Simulation summary

1. EuTa2O6 (P-31m, no. 162): GGA-PBE mass density 7.79 g/cm³, decomposition energy (negative if stable) 14 meV atom⁻¹, energy of cohesion 7.08 eV per atom
2. Na2Ti3Cl8 (R3m, no. 160): r2SCAN meta-GGA theoretical band-gap energy 0.4 eV
3. NbFe3B2 (P6/mmm): GGA-PBE net magnetic moment μ 0.5 Bohr magnetons per atom
4. MgP2H4 (P-4m2, no. 115): r2SCAN meta-GGA mass density 1.17 g/cm³, decomposition energy (negative if stable) 18 meV atom⁻¹, energy of cohesion 2.76 eV per atom
5. zirconyl fluoride (P4/mmm, no. 123): GGA-PBE theoretical band-gap energy 3.2 eV
6. KAlSiO4 (P6_3, no. 173): r2SCAN meta-GGA mass density 2.61 g/cm³, decomposition energy (negative if stable) -52 meV atom⁻¹, energy of cohesion 5.95 eV per atom; vs experiment: KAlSiO4 (kaliophilite): density 2.61 g/cm³ (printed as specific gravity)
7. LiCu2O2 (C2/m, no. 12): r2SCAN meta-GGA mass density 5.54 g/cm³, decomposition energy (negative if stable) -19 meV atom⁻¹, energy of cohesion 4.11 eV per atom
8. magnesium metaborate (C2/c, no. 15): r2SCAN meta-GGA formation enthalpy -2.7 eV per atom
9. Co6O(PO4)4 (P-1, no. 2): r2SCAN+U mass density 3.91 g/cm³, decomposition energy (negative if stable) 53 meV atom⁻¹
10. KY5Ag4O10 (P6_3/mmc, no. 194): r2SCAN meta-GGA V/N 16 Å³/atom
11. Na3ScBr6 (P-31c): GGA-PBE mass density 3.14 g/cm³, decomposition energy (negative if stable) 1 meV atom⁻¹, energy of cohesion 3.21 eV per atom
12. KLiHfF6 (P4/nmm, no. 129): r2SCAN meta-GGA mass density 4.19 g/cm³, decomposition energy (negative if stable) 24 meV atom⁻¹, energy of cohesion 5.25 eV per atom
13. vanadium(III) oxyfluoride (Pnma, no. 62): r2SCAN+U fit to orders magnon bandwidth from energy mapping 189 meV, Curie-Weiss temperature from energy mapping 424 K, magnon stiffness by total-energy mapping analysis 120 meV Å²; vs experiment: VOF (rutile, P42/mnm): Curie-Weiss temperature -10 K
14. GdLuFe4 (R-3m, no. 166): r2SCAN meta-GGA V/N 16 Å³/atom
15. Li3UO4 (I4/mmm, no. 139): GGA-PBE net magnetic moment μ 0.0 Bohr magnetons per atom
16. Sc2InCl4F3 (P2/m, no. 10): r2SCAN+rVV10 theoretical band-gap energy 3.1 eV
17. CsCl-type LuPd (Pm-3m, no. 221): GGA-PBE mass density 11.42 g/cm³, decomposition energy (negative if stable) 8 meV atom⁻¹, energy of cohesion 4.85 eV per atom, DOS at E_F 0.56 per eV per atom
18. K2Mo3S13 (Cm, no. 8): r2SCAN meta-GGA formation enthalpy -0.7 eV per atom
19. iron(II,III) oxide (Imma, no. 74): PBE+U formation enthalpy -1.6 eV per atom; vs experiment: Fe3O4 (magnetite, α, Fd-3m): formation enthalpy -1118.4 kJ/mol (298 K)
20. Cs2CuMnF6 (I4/mmm): r2SCAN+U mass density 5.03 g/cm³
21. ThRuSi (I41md): r2SCAN meta-GGA V/N 21 Å³/atom
22. beta-Ag2Te (P21/c): r2SCAN+rVV10 shear elastic modulus 13 GPa, tensile modulus 36 GPa
23. EuRh2H4 (I4_1/a, no. 88): r2SCAN meta-GGA shear elastic modulus 23 GPa, tensile modulus 65 GPa
24. silver antimony selenide (Fd-3m, no. 227): r2SCAN+rVV10 formation enthalpy -0.2 eV per atom; vs experiment: AgSbSe2 (Fm-3m): formation enthalpy -91 kJ/mol (298 K, EMF)